Crystal; Symmetry; System; Theory; Remark; Result
gas-phase protolysis YCp3 + HCl → YCp2Cl + CpH; -; -; transition-state theory with Eckart tunneling on PW6B95-D3(BJ)//ωB97X-D3(BJ); "the same calculation in ωB97M-V missed its lab check on rates; overstated, as the saddle lies below the reactants"; "log₁₀ of the second-order rate constant (cm³ molecule⁻¹ s⁻¹) in the infinite-pressure limit at 100 °C -11.6; log₁₀ of the second-order rate constant (cm³ molecule⁻¹ s⁻¹) in the infinite-pressure limit at 200 °C -11.8; log₁₀ of the second-order rate constant (cm³ molecule⁻¹ s⁻¹) in the infinite-pressure limit at 300 °C -11.9; log₁₀ of the second-order rate constant (cm³ molecule⁻¹ s⁻¹) in the infinite-pressure limit at 400 °C -12.0"
OH-covered a-SiO2 with 4.1 OH sites per nm²; -; "reaction O-H* + O-GeMe3* → (O)2GeMe2* + CH4 (later ligand exchange; following O-H* + GeMe4 → O-GeMe3* + CH4; the grafted Ge is bonded to one O of the surface), lateral cell size 1.45 nm²"; transition-state theory on r2SCAN+rVV10; "this method missed its lab check on barriers; one patch of a glass that a learned potential made"; "log₁₀[k(100 °C)/s⁻¹] for the barrier-crossing step -16.0; log₁₀[k(200 °C)/s⁻¹] for the barrier-crossing step -10.1; log₁₀[k(300 °C)/s⁻¹] for the barrier-crossing step -6.2; log₁₀[k(400 °C)/s⁻¹] for the barrier-crossing step -3.5"
zinc-blende GaAs; F-43m; W on Ga's site, charge 0, spin 1/2, about D2d symmetry, nucleus: Ga with 4 As at 2.45 to 2.46 Å, 8.02 Å from the atom with the most spin, mean of 4 alike; DD-PBE0 on HSE06 geometries; "the ground state is unsure; the isotropic part lacks core polarization"; "Fermi contact term for ⁶⁹Ga 7.47 MHz; Ga-69 dipolar hyperfine constant A_dip (A∥ = A_iso + 2A_dip) 0.48 MHz"
amorphous Ga-Zn oxide (Ga:Zn = 1:2); -; Zn atom (bonded to 4 O at 1.91 to 2.08 Å), defect-free, quenched sample 6; LAK on r2SCAN geometries; "such values missed their lab check; a learned potential made the glass"; electric quadrupole interaction constant C_Q(⁶⁷Zn) 22.9 MHz
reaction Co(Me-amd)2* → Co(CH3NC(CH3)NCH2)(Me-amd)* + H* on Co/Si-terminated CoSi(100) precovered with 10.2 H per nm²; -; 1.56 nm² cell, Me-amd: N,N'-dimethylacetamidinate; harmonic transition-state theory on r2SCAN+rVV10//rev-vdW-DF2; "the same calculation in rev-vdW-DF2 missed its lab check on clean surfaces' barriers; the energy of spin polarization is rev-vdW-DF2's; the barrier may be far too high, as the path may not begin at the reactant's lowest pose; the slab's lower magnetic state isn't used; may be too fast, as any rise to the separated fragments isn't counted; may be bound too weakly, as this method favours another spin"; "200 °C forward rate constant, log10(k/s⁻¹) -5.7; 300 °C forward rate constant, log10(k/s⁻¹) -2.5; 400 °C forward rate constant, log10(k/s⁻¹) -0.2"
GeH4 adsorbate on a clean GaN(10-10) substrate; -; molecular adsorption, coverage 1.01 nm⁻²; HSE06-D3//r2SCAN+rVV10; "not checked against measurements; at best metastable, as a reacted form is lower in r2SCAN+rVV10"; ΔE_ads (negative means binding) -0.58 eV
In at the Σ17 (530)/[001] STGB of body-centered cubic Mo; -; solute coverage of one atom per 0.87 nm²; r²SCAN; this method missed its lab check; min E_seg vs. substitutional solute in bulk Mo (E_seg < 0: segregation favored) -0.75 eV
amorphous phase of In-Ga-Zn-O with 3:1:1 cation stoichiometry; -; O vacancy holding two H (charge 0); r²SCAN; "not checked against measurements; a learned potential made the glass; with the core hole its sign may differ; some sites aren't minima in HSE06; some sites include a lasting rearrangement of the glass"; "average over 8 defect sites of the mean initial-state O 1s core-level binding-energy shift of O atoms within 4 Å of the defect, relative to the same atoms without the defect 0.01 eV; O 1s core-level shift ΔE_B in the initial-state approximation, averaged over all O within 4 Å of the defect and referenced to those atoms without the defect (lowest value among 8 sites) -0.21 eV; highest of 8 per-site averages of the initial-state O 1s XPS binding energy shift for oxygen within 4 Å of the defect, with respect to the same atoms in its absence 0.20 eV; 1σ spread of the initial-state O 1s core-level shift over 8 defect sites, each averaged over all O within 4 Å of the defect, referenced to the same atoms without the defect 0.12 eV"